DFT results

N₂H₄ on Mo(321) with 2.7 preadsorbed CH₂CHCH₂ per nm², slab cell with a surface area of 1.11 nm²
functional: rev-vdW-DF2
remark: the layer rearranges into a higher form than its reference, and a lower one may exist
shortest interfacial N–Mo bond, adsorbate N to surface Mo: 2.28 Å
length of the longest N-H bond within the adsorbed species: 1.04 Å
r(N–N) within the adsorbate: 1.47 Å